Formula  Symmetry  Case  Functional  Remark  Result  lab value
CdHgZnSe3  Cm  (010) surface, 4.2 Å film  SCAN+rVV10  doubtful: it includes the strain energy of another functional's geometry  surface energy per unit area 0.32 J/m²  -
Cs4Pb3GeSb4  Cm  -  DFT-PBEsol  doubtful: the gap is so narrow that the bands may be inverted  me* 0.30 m₀  -
CoPdNi2  P-6m2  (11-20) surface, 7.7 Å film  SevenNet-0 (machine-learned potential)  -  surface energy per unit area 1.71 J/m²  -
ordered W0.75Mo0.25Se0.5Te1.5  P-6m2  neutral missing Te atom (site 1 of 3), relative to the pure elements, supercell of 36 atoms  r2SCAN+rVV10  -  energy of formation 2.64 eV  -
RuO2  Pa-3  Nb dopant on a Ru site, on 1 of 8 sublattice sites  DFT (r2SCAN)  -  a 4.869 angstrom; average distance from the dopant site to its 6 nearest neighbors 2.038 angstrom; ΔV_atom/V_atom 1.893 %  -
α′-Ga2S3  Cc  Re dopant on a Ga site (site 2 of 2), on 1 of 12 sublattice sites  hybrid DFT (HSE06)  -  computed largest gap near EF 1.662 eV; computed electronic gap between occupied and empty levels 1.662 eV  undoped Ga2S3 (Cc): band gap 3.2 eV
ZrCa2O4  Pbam  (100) facet, 11.4 Å thin film  DFT (r2SCAN)  -  ionisation energy 5.91 eV  -
La2PoH4  R-3m  Bi dopant on a Po site, on 1 of 4 sublattice sites  DFT-PBEsol  -  computed largest gap near EF 0.888 eV; computed electronic gap between occupied and empty levels 0.000 eV  -